First-principles data

Task: estimate the r²SCAN result for Au2Ge2Bi in I4/mmm.
Answer: dNN(Au–Ge) 2.69 Å and dNN(Au–Bi) 3.25 Å

Task: estimate the r²SCAN result for Au6ZnGa2 in C2/m.
Answer: dNN(Au–Ga) 2.54 Å and dNN(Au–Zn) 2.58 Å

Q: What does r2SCAN+rVV10 give for CsRbSn2Sb2 in P3m1?
A: The dNN(Sn–Sb) is 2.92 Å, the dNN(Rb–Sb) is 3.64 Å and the dNN(Cs–Sb) is 3.78 Å.

Task: estimate the r2SCAN+U result for BaBi4Cu3O12 in Im-3.
Answer: dNN(Cu–O) 1.97 Å, dNN(Bi–O) 2.23 Å and dNN(Ba–O) 2.92 Å

Q: What does r²SCAN give for AgZnSb in C2/m?
A: The Zn–Zn nearest-neighbor distance is 2.59 Å, the dNN(Ag–Zn) is 2.68 Å and the dNN(Zn–Sb) is 2.72 Å.

Q: What does r2SCAN+U give for Ni15Ti4O24 in P-3m1?
A: The dNN(Ti–O) is 1.83 Å and the dNN(Ni–O) is 1.88 Å.

Q: What does r²SCAN give for Na2FeS2 in Ibam?
A: The dNN(Fe–S) is 2.33 Å and the dNN(Na–S) is 2.80 Å.

Task: estimate the r²SCAN result for Ba3Tm2OsO9 in P-3m1.
Answer: dNN(Os–O) 1.93 Å, dNN(Tm–O) 2.12 Å and dNN(Ba–O) 2.88 Å